{"formula": "TiMgBi2O6", "sg": "R3, #146", "xc": "r2SCAN", "theoretical VBM–CBM gap [eV]": 3.13}
{"formula": "Ta7Co6", "sg": "R-3m", "xc": "r2SCAN", "V/N [A^3/atom]": 14.1}
{"formula": "Yb2PtGe6", "sg": "Amm2", "xc": "r2SCAN", "total magnetic moment per atom [μB per atom]": 0.00}
{"formula": "U3P3S", "sg": "R3c, #161", "xc": "PBE", "mass per unit volume [g/cm^3]": 10.11, "energy above the convex hull of competing phases [meV per atom]": 7, "cohesion energy [eV per atom]": 5.72, "electronic density of states at the Fermi level N(E_F) [per eV per atom]": 1.58}
{"formula": "Cd3LiCsO4", "sg": "Cm, #8", "xc": "r2SCAN", "V/N [A^3/atom]": 16.0}
{"formula": "Ag4Mg2Gd", "sg": "I4/mmm, #139", "xc": "r2SCAN", "remark": "the magnetic order is undecided", "total magnetic moment per atom [μB per atom]": 1.09}
{"formula": "TlNiO3", "sg": "R3", "xc": "r2SCAN+U+rVV10", "total magnetic moment per atom [μB per atom]": 0.20}
{"formula": "FeNi2LiO4", "sg": "Imma, #74", "xc": "r2SCAN+U", "remark": "the magnetic order is undecided", "total magnetic moment per atom [μB per atom]": 0.62}
{"formula": "SnBiI2", "sg": "R-3m, #166", "xc": "r2SCAN", "total magnetic moment per atom [μB per atom]": 0.00}
{"formula": "chalcopyrite CuBS2", "xc": "derived from the RPA on formation and cohesion (on PBEsol's orbitals)", "ΔE_f per S atom (RPA) [eV]": -0.97}
{"formula": "Be3IrRu3V", "sg": "R-3m, #166", "xc": "r2SCAN", "V/N [A^3/atom]": 11.5}
{"formula": "PtYGe", "sg": "I41md, #109", "xc": "the RPA on formation and cohesion (on PBEsol's orbitals)", "ACFDT-RPA formation energy [eV per atom]": -1.09}
{"formula": "LiNaSe", "sg": "Pnma, #62", "xc": "r2SCAN+rVV10", "mass per unit volume [g/cm^3]": 3.14, "energy above the convex hull of competing phases [meV per atom]": -20, "cohesion energy [eV per atom]": 3.17}
{"formula": "MnCrO4", "sg": "Imma", "xc": "r2SCAN+U", "remark": "the magnetic order is undecided", "total magnetic moment per atom [μB per atom]": 0.83, "experiment": "Mn0.5Cr0.5O2 (alloy, orthorhombically distorted rutile, CaCl2 type, Pnnm): saturation moment per atom = 0.107 μB"}
{"formula": "TiO2-II", "sg": "Pbcn", "xc": "r2SCANh", "total magnetic moment per atom [μB per atom]": 0.00}
{"formula": "K2CuF4", "sg": "P21/c", "xc": "r2SCAN+rVV10", "mass per unit volume [g/cm^3]": 3.31, "energy above the convex hull of competing phases [meV per atom]": 38, "cohesion energy [eV per atom]": 3.91, "experiment": "K2CuF4 (phase not stated): density = 3.29 g/cm³"}
{"formula": "TaTlS3", "sg": "Cmc21, #36", "xc": "r2SCAN", "total magnetic moment per atom [μB per atom]": 0.00}
{"formula": "Rb3TaS4", "sg": "I-43m", "xc": "r2SCAN", "V/N [A^3/atom]": 32.9}
{"formula": "TaHfAlO6", "sg": "Fdd2, #43", "xc": "PBE", "mass per unit volume [g/cm^3]": 7.07, "energy above the convex hull of competing phases [meV per atom]": 40, "cohesion energy [eV per atom]": 7.14}
{"formula": "W2CoLi2O8", "sg": "P-1, #2", "xc": "PBEsol+DMFT at 600 K", "magnetic-ion PDOS normalized to the total DOS at the poorer DMFT gap edge (0 when the gap is absent or determined by a wide band) [%]": 8, "mean long-time local moment on cobalt in dynamical mean-field theory [Bohr magnetons]": 2.8}
{"formula": "BeTiP", "sg": "Pnma, #62", "xc": "r2SCAN", "modulus of rigidity (G) [GPa]": 51, "Young's modulus of elasticity [GPa]": 136}
{"formula": "SrGe3Br6", "sg": "Cc", "xc": "r2SCAN+rVV10", "total magnetic moment per atom [μB per atom]": 0.00}
{"formula": "V3Cr2Se6", "sg": "C2/m, #12", "xc": "r2SCAN", "mass per unit volume [g/cm^3]": 5.72, "energy above the convex hull of competing phases [meV per atom]": 27, "cohesion energy [eV per atom]": 4.23}
{"formula": "MnNaCl4", "sg": "Fdd2, #43", "xc": "r2SCAN", "highest magnetic moment on any atom [Bohr magnetons]": 3.61, "μ_0M_s [T]": 0.32, "ferromagnetic stabilization energy relative to the lowest competing magnetic order [meV per magnetic atom]": 5}